Task: estimate the r2SCAN ΔSCF on r2SCAN+rVV10 geometries result for a surface N atom (bonded to 3 Ta, and to Ta of the adsorbate; 0.2 Å above the adsorbate-free surface's top heavy atom) beside the adsorbed product of the step N-TaCl4* + NH2 → N-TaCl3(NH2)* + Cl (earlier: TaCl5 binds at N-H and loses Cl as HCl) on θ-TaN(0001), with a full layer of NH in the places of the next N (θ = 1.12 nm⁻²) (remark: its lab check passed, but had no case like this; an idealized termination; the slab is probably too thin, so it may be 0.4 eV off; the product may have lower forms).
Answer: E_B(N 1s) (E_F = 0, calibrated to one experimental line) 396.57 eV, N 1s BE shift from the substrate signal -1.33 eV, initial-state N 1s chemical shift referenced to the substrate signal -1.31 eV and N 1s core-level shift from the substrate line (final-state part only) -0.02 eV

Task: estimate the HSE06 ΔSCF on r2SCAN+rVV10 geometries result for an N atom (in a molecule with no bond to the surface; bonded to 2 C and Hf; one of 4 alike) of intact adsorbed Hf(NEt2)4 on Si3N4(0001) (β phase, NH2: 6.0 nm⁻², NH: 6.0 nm⁻²) (θ = 0.67 nm⁻²) (remark: its lab check passed, but had no case like this).
Answer: N 1s BE (vs. E_vac of the adsorbate-free surface, one-point calibration to experiment) 401.91 eV and N 1s BE shift from the substrate signal 1.47 eV

Task: estimate the PBEsol ΔSCF on r2SCAN+rVV10 geometries result for an N atom (in C4H12N2Zr; bonded to 2 C and Zr) of the adsorbed product of the step O-H* + O-Zr(NMe2)3* → (O)2Zr(NMe2)2* + HNMe2 (earlier: Zr(NMe2)4 binds at O-H and loses NMe2 as HNMe2) on InGaZnO4 (amorphous, 6.9 surface OH per nm²) (θ = 0.86 nm⁻²) (remark: its lab check passed, but had no case like this; one small patch, and a learned potential made the glass; the surface is metastable, as it has a lower form; the product may have lower forms).
Answer: N 1s BE (vs. E_vac of the adsorbate-free surface, one-point calibration to experiment) 402.37 eV

Task: estimate the r2SCAN ΔSCF on r2SCAN+rVV10 geometries result for an N atom (bonded to 2 C and W, and to Ru of the surface) of intact adsorbed W(NtBu)2(NMe2)2 on clean (0001) surface of ruthenium (θ = 0.63 nm⁻²) (remark: its lab check passed, but had no case like this; partly dissociated, with a bond stretched by over 18%; at best metastable, as a reacted form is lower).
Answer: E_B(N 1s) (E_F = 0, calibrated to one experimental line) 398.02 eV

Task: estimate the r2SCAN ΔSCF on r2SCAN+rVV10 geometries result for a surface N atom (bonded to 3 Ti, and to Mg of the adsorbate; level with the adsorbate-free surface's top heavy atom) beside the adsorbed product of the step N-H* + MgCp2 → N-Mg(C5H5)* + CpH on TiN(111), with a full layer of NH in the places of the next N (coverage 1.08 per nm²) (remark: its lab check passed, but had no case like this; an idealized termination; the product may have lower forms).
Answer: E_B(N 1s) (E_F = 0, calibrated to one experimental line) 395.74 eV, N 1s BE shift from the substrate signal -1.48 eV, initial-state N 1s chemical shift referenced to the substrate signal -1.47 eV and N 1s core-level shift from the substrate line (final-state part only) -0.01 eV

Task: estimate the PBEsol ΔSCF on r2SCAN+rVV10 geometries result for an N atom (in C6H18N3Si; bonded to 2 C and Si, and to Pt of the surface; one of 2 alike) of reacted SiH(NMe2)3 (split into C6H18N3Si (on Pt) and H (on Pt)) on clean (111) surface of platinum (θ = 0.94 nm⁻²) (remark: its lab check passed, but had no case like this; other products may be lower).
Answer: E_B(N 1s) (E_F = 0, calibrated to one experimental line) 399.12 eV

Q: What does RPBE ΔSCF on r2SCAN+rVV10 geometries give for an N atom (in NH2; bonded to 2 H, and to 2 W of the surface) of the adsorbed product of the step NH3 → NH2* + H* (NH3 dissociates at a bond to H) on W(110)-(2×1)-O (θ = 1/2, 3-fold hollow sites) (θ = 0.88 nm⁻²) (remark: its lab check passed, but had no case like this; the product may have lower forms)?
A: The E_B(N 1s) (E_F = 0, calibrated to one experimental line) is 398.24 eV.

Q: What does HSE06 ΔSCF on r2SCAN+rVV10 geometries give for an N atom (bonded to 2 C and Si, and to Ti of the surface; one of 2 alike) of intact adsorbed SiH(NMe2)3 on pristine anatase TiO2(101) (θ = 0.86 nm⁻²) (remark: its lab check passed, but had no case like this; at best metastable, as a reacted form is lower)?
A: The N 1s BE (vs. E_vac of the adsorbate-free surface, one-point calibration to experiment) is 404.71 eV.

Q: What does HSE06 ΔSCF on r2SCAN+rVV10 geometries give for an N atom (in C12H33N4Zr; bonded to 2 C and Zr; one of 3 alike) of reacted Zr(NEtMe)4 (turned into C12H33N4Zr (with H from the slab, on O)) on Al2O3 (amorphous, 7.2 surface OH per nm²) (θ = 0.45 nm⁻²) (remark: its lab check passed, but had no case like this; one small patch, and a learned potential made the glass; the surface is metastable, as it has a lower form; other products may be lower)?
A: The N 1s BE (vs. E_vac of the adsorbate-free surface, one-point calibration to experiment) is 402.90 eV.

Task: estimate the PBEsol ΔSCF on r2SCAN+rVV10 geometries result for a surface N atom (bonded to 2 H, N and Al; donating an H bond to N; 0.2 Å below the adsorbate-free surface's top heavy atom; one of 2 alike) beside reacted ClF3 (split into ClF2 (with no bond to the surface) and F (on H)) on AlN(0001) with its top Al layer fully capped by NH2 and NH3 in a 3:1 ratio (θ = 1.00 nm⁻²) (remark: its lab check passed, but had no case like this; the slab has an unscreened polarization field; the slab's own field lowers the top's lines by roughly 0.55 eV against the substrate's; other products may be lower).
Answer: N 1s BE (vs. E_vac of the adsorbate-free surface, one-point calibration to experiment) 403.56 eV and N 1s BE shift from the substrate signal 2.71 eV

Task: estimate the PBEsol ΔSCF on r2SCAN+rVV10 geometries result for an N atom (bonded to 2 C and Si, and to Ta of the surface; one of 2 alike) of intact adsorbed SiMe2(NMe2)2 on clean (110) surface of tantalum (θ = 0.81 nm⁻²) (remark: its lab check passed, but had no case like this; at best metastable, as a reacted form is lower).
Answer: E_B(N 1s) (E_F = 0, calibrated to one experimental line) 400.07 eV

Task: estimate the PBEsol ΔSCF on r2SCAN+rVV10 geometries result for an N atom (bonded to C and W) of intact adsorbed W(NtBu)2(NMe2)2 on bare Pnma-NiSi(010) (shortest cell edge along b) (θ = 0.44 nm⁻²) (remark: its lab check passed, but had no case like this; the thin slab distorts; the surface is metastable, as it has a lower form; partly dissociated, with a bond stretched by over 18%).
Answer: E_B(N 1s) (E_F = 0, calibrated to one experimental line) 397.57 eV

Task: estimate the HSE06 ΔSCF result for an added N atom (bonded to 1 H at 1.01 Å and 2 Si at 1.69 to 1.70 Å; 5.9 Å into the amorphous SiO2 from the other interface) at an O vacancy with added NH (charge 0; 6.3 Å into the amorphous SiO2 from the interface) in a stack of amorphous SiO2 on amorphous InGaZnO4 (model 2) (remark: atoms' shifts narrowly missed their lab check; one small model of the interface).
Answer: N 1s core-level binding energy referenced to the a-InGaZnO4 VBM (calibrated against one experimental line) 395.68 eV

Task: estimate the PBEsol ΔSCF on r2SCAN+rVV10 geometries result for a surface N atom (bonded to 3 Ga, and to Ga of the adsorbate; 1.7 Å below the adsorbate-free surface's top heavy atom) beside the adsorbed product of the step N-H* + GaMe3 → N-GaMe2* + CH4 on (10-10)-oriented GaN whose outermost Ga atoms each carry one NH2 and whose outermost N atoms each carry one H (θ = 1.01 nm⁻²) (remark: its lab check passed, but had no case like this; the product may have lower forms).
Answer: N 1s BE (vs. E_vac of the adsorbate-free surface, one-point calibration to experiment) 401.26 eV and N 1s BE shift from the substrate signal 0.03 eV

Q: What does HSE06 ΔSCF on r2SCAN+rVV10 geometries give for an N atom (in NH; bonded to H, and to O of the surface; accepting an H bond from O) of reacted atomic N (turned into NH (with H from the slab, on O)) on SiO2(101) (α-cristobalite, single SiOH: 4.9 nm⁻²) (θ = 0.61 nm⁻²) (remark: its lab check passed, but had no case like this; other products may be lower; less sure, as electrons probably drifted into a level that the hole pulls down; about the mean of a spin-split line)?
A: The N 1s BE (vs. E_vac of the adsorbate-free surface, one-point calibration to experiment) is 407.03 eV.

Task: estimate the r2SCAN ΔSCF on r2SCAN+rVV10 geometries result for an N atom (bonded to 2 H and C, and to Mo of the surface) of intact adsorbed tBuNH2 on bare Mo(110) (coverage 0.89 per nm²) (remark: its lab check passed, but had no case like this).
Answer: E_B(N 1s) (E_F = 0, calibrated to one experimental line) 399.73 eV

Q: What does r2SCAN ΔSCF give for an N atom (bonded to 5 Ti at 2.06 to 2.10 Å; 3.0 Å from the defect's centre; 4.3 Å into the electrode from the electrode's other outer plane) at an N vacancy (4.3 Å into the electrode from the electrode's outer plane) in a stack of a-HfO2 between two TiN(001) contacts (5.2 extra O/nm²) (remark: atoms' shifts narrowly missed their lab check; one small model of the interface; the stack has a lower, rebuilt form; includes a wider rearrangement of the stack)?
A: The N 1s core-electron binding energy (CEBE) from the Fermi level, with one-line calibration to experiment is 396.65 eV and the ΔBE of N 1s (reference: mean line inside the electrode, defect absent) is -0.64 eV.

Task: estimate the r2SCAN ΔSCF on HSE06 geometries result for an N atom (bonded to 1 H at 1.03 Å and 3 Si at 1.84 to 1.87 Å; bonded to the added H; 1.1 Å into the 4H-SiC from the interface) at interstitial H (charge +1; 1.9 Å into the 4H-SiC from the interface) in a stack of (11-20) 4H-SiC with a nitrided SiO2 dielectric (remark: atoms' shifts narrowly missed their lab check; one small model of the interface).
Answer: N 1s CEBE (zero at E_V of 4H-SiC, scale calibrated to one measured line) 398.76 eV

Task: estimate the HSE06 ΔSCF on r2SCAN+rVV10 geometries result for an N atom (bonded to 2 C and Hf, and to Hf of the surface; one of 2 alike) of intact adsorbed Hf(NMe2)4 on F-terminated monoclinic HfO2(001) (7.6 bridging F/nm²) (θ = 0.95 nm⁻²) (remark: its lab check passed, but had no case like this; one of several forms of this termination; the surface is metastable, as it has a lower form).
Answer: N 1s BE (vs. E_vac of the adsorbate-free surface, one-point calibration to experiment) 403.71 eV

Q: What does r2SCAN ΔSCF give for an added N atom (bonded to 2 Si at 1.65 Å with an angle of 135°; 4.4 Å into the amorphous SiO2 from the electrode's outer plane) at N on O's site (4.4 Å into the amorphous SiO2 from the electrode's outer plane) in a stack of amorphous SiO2 capacitor with Ru(0001) electrodes and 1.1 excess O atoms per nm² (remark: atoms' shifts narrowly missed their lab check; one small model of the interface; the oxide's binding energies are probably too high)?
A: The N 1s core-electron binding energy (CEBE) from the Fermi level, with one-line calibration to experiment is 394.24 eV.